Computed values

La2SeF2Cl2 [R-3m, no. 166], nanosheet, 2-layer stack / rev-vdW-DF2 / ionization potential (IP): 6.86 eV
ZnCd2Te3 [C2, no. 5], (100) surface plane, t_film = 13.5 Å / PBEsol / ionization potential (IP): 5.23 eV
NaGeBiTe3 [P3m1, no. 156], (11-20) surface plane, t_film = 10.8 Å / r2SCAN+rVV10 / ionization potential (IP): 4.86 eV
MoCsO3 [P21/m, no. 11], (110) surface plane, t_film = 8.0 Å / BLYP / ionization potential (IP): 2.98 eV
Zn2OSe [I-42d, no. 122], (110) surface plane, t_film = 3.6 Å / PBEsol+D3(BJ) / ionization potential (IP): 6.10 eV
K2GeF6 [Fm-3m, no. 225], (110) surface plane, t_film = 5.8 Å / HSE06 / ionization potential (IP): 10.13 eV
RbClF [I4/mmm, no. 139], (100) surface plane, t_film = 7.9 Å / PBEsol / ionization potential (IP): 5.05 eV
Cd2HgZn2S5 [Cm], (010) surface, 6.0 Å film / r2SCAN / ionization potential (IP): 6.06 eV
Zn2CdS2Se [R3m, no. 160], (11-20) surface plane, t_film = 5.9 Å / r2SCAN+D4 / ionization potential (IP): 6.18 eV
ordered Mg0.5Zn0.5S [Pnma, no. 62], (001) surface plane, t_film = 6.9 Å / r2SCAN / ionization potential (IP): 6.46 eV
Ag2CaLi2As2 [R-3m, no. 166], (10-11) surface plane, t_film = 11.2 Å / LDA / ionization potential (IP): 3.86 eV
AgYSrSTe2 [Cmcm, no. 63], (010) surface plane, t_film = 7.1 Å / r2SCAN / ionization potential (IP): 3.98 eV